Q: What does r²SCAN+SOC give for the SrTiN$_{2}$ (100) surface (space group P4/nmm) (17.3 Å film)?
A: The ionization energy is 3.6 eV.

Q: What does DFT (PBEsol) give for MgLa$_{2}$FeSe$_{6}$ (space group R$\bar{3}$)?
A: The density is 6.146 g/cm³, the mean distance to the nearest neighbour is 2.540 Å, the lattice constant a is 7.264 Å, the lattice constant c is 14.75 Å and the mean distance from Se to its 2 nearest neighbours is 2.524 Å.

Task: estimate the r2SCAN meta-GGA result for SnGe$_{5}$ (space group P$\bar{3}$m1) (remark: doubtful).
Answer: density of states within about 0.4 eV of the Fermi level 0.104 states/eV per atom

Task: estimate the DFT (PBEsol) result for MnNiCo6B4 (space group Amm2).
Answer: volume 8 Å³/atom

Task: estimate the PET-MAD-S 1.6 (machine-learned potential) result for Fr$_{4}$TlBr$_{5}$ (space group I4) (remark: without LO-TO splitting).
Answer: highest zone-center phonon frequency 82 cm-1

Task: estimate the HSE06 hybrid DFT result for the Mn$_{6}$Co$_{5}$Pt (001) surface (space group Immm) (6.1 Å film).
Answer: calculated band gap 0.0 eV

Task: estimate the DFT (PBEsol) result for RuCo$_{2}$PtSi$_{2}$ (space group P4mm).
Answer: volume 12 Å³/atom

Task: estimate the SevenNet-l3i5 (machine-learned potential) result for platinum incorporated on the silicon sublattice (12-fold site) in C49 titanium disilicide (1 in 20).
Answer: substitution energy -0.2 eV

Q: What does HSE06 hybrid DFT give for BaMgCuAs2 (space group I-4m2)?
A: The density of states within about 0.2 eV of the Fermi level is 0.387 states/eV per atom.

Task: estimate the r2SCAN meta-GGA result for the OsTlO$_{3}$ (10$\bar{1}$1) surface (space group R$\bar{3}$) (9.0 Å film).
Answer: ionization energy 3.9 eV

Q: What does PET-OMat-S (machine-learned potential) give for Si$_{4}$CGe$_{3}$ (space group I$\bar{4}$2m)?
A: The formation energy is 0.1 eV/atom.

Task: estimate the r2SCAN meta-GGA result for rhombohedral BiAlO3 (space group R3c).
Answer: volume 11 Å³/atom

Q: What does TASK give for the (10-10) surface of HfMoSi (space group P-62m) (18.2 Å film)?
A: The work function is 3.7 eV.

Task: estimate the DFT (PBEsol) result for Mg$_{2}$CdZnTe$_{4}$ (space group R3m).
Answer: calculated widest gap near the Fermi level 1.161 eV and calculated gap between filled and empty levels 1.161 eV

Task: estimate the DFT (PBEsol) result for iodine incorporated on the selenium sublattice in HfSe (space group I4$_{1}$md) (1 in 18).
Answer: substitution energy 2.9 eV

Task: estimate the HSE06 hybrid DFT result for the Si$_{2}$CGe (110) surface (space group Fmm2) (13.0 Å film).
Answer: ionization energy 5.0 eV

Q: What does DFT-LDA give for aluminum incorporated on the silicon sublattice in La$_{2}$RhSi$_{3}$ (space group P6/mmm) (1 in 12) (remark: doubtful: it includes the strain energy of another functional's geometry)?
A: The substitution energy is 0.9 eV.

Task: estimate the r²SCAN+rVV10 result for gold incorporated on the nickel sublattice in HfPt$_{2}$Ni (space group P4/mmm) (12.5% Au).
Answer: density of states within about 0.4 eV of the Fermi level 0.390 states/eV per atom

Task: estimate the MACE-MPA-0 (machine-learned potential) result for the (100) surface of Si$_{2}$C (disilicon carbide) (space group I$\bar{4}$m2) (4.9 Å film).
Answer: surface energy 1.7 J/m2

Q: What does DFT (PBEsol) give for a neutral O vacancy (site 2 of 2) in BaSnO3 (space group P4/mmm) (under -3% of biaxial strain in the (001) plane, 30-atom cell, from the pure elements)?
A: The formation energy is 4.3 eV.

Q: What does rVV10 give for a neutral missing aluminum atom in YCu$_{3}$Al$_{2}$ (space group P6/mmm) (54-atom cell)?
A: The density of states within about 0.4 eV of the Fermi level is 0.483 states/eV per atom.

Q: What does r²SCAN+SOC give for the La$_{2}$PTe (11$\bar{2}$0) surface (space group R3m) (12.7 Å film)?
A: The calculated band gap is 0.0 eV.

Task: estimate the HSE06 hybrid DFT result for a neutral missing bromine atom in CuFeCl$_{3}$Br (space group P1) (24-atom cell).
Answer: calculated gap between filled and empty levels 1.138 eV, net spin moment of the cell 1 μB and largest spin moment on one atom 3.963 μB

Q: What does PET-OMat-S (machine-learned potential) give for TaMn5 (space group Cmmm)?
A: The formation energy is 0.0 eV/atom.

Task: estimate the SevenNet-0 (machine-learned potential) result for a neutral palladium-on-yttrium antisite defect in Y$_{2}$PdGe$_{2}$ (space group P4/mbm) (30-atom cell, from the pure elements).
Answer: formation energy 1.7 eV

Task: estimate the HISS result for the (100) surface of Hg2SnSiAs4 (space group I-4) (6.0 Å film).
Answer: calculated smallest direct gap 1.779 eV

Q: What does vdW-DF2 give for the V$_{2}$Fe$_{3}$Si (10$\bar{1}$0) surface (space group P6$_{3}$/mmc) (12.0 Å film) (remark: doubtful: it includes the strain energy of another functional's geometry)?
A: The surface energy is 2.3 J/m2.

Task: estimate the HSE06 hybrid DFT result for a neutral missing lanthanum atom in LaYAgAl (space group F$\bar{4}$3m) (32-atom cell).
Answer: density of states within about 0.4 eV of the Fermi level 0.590 states/eV per atom

Task: estimate the DFT (PBEsol) result for Pd$_{2}$Cu$_{7}$ (space group P$\bar{3}$1m).
Answer: lowest optical phonon at the zone centre (negative if imaginary) 92.97 cm⁻¹

Task: estimate the DFT (PBEsol) result for cadmium incorporated on the palladium sublattice (site 2 of 5) in ScNbPd$_{14}$ (space group P4/mmm) (1 in 28).
Answer: substitution energy -1.1 eV

Q: What does rVV10 give for N substituting for S (site 1 of 2) in Pt2SSe2Te (space group Cm) (1 in 6)?
A: The substitution energy is 3.6 eV.

Q: What does r²SCAN+SOC give for the CaRhN (110) surface (space group P4/mmm) (5.0 Å film)?
A: The work function is 3.5 eV.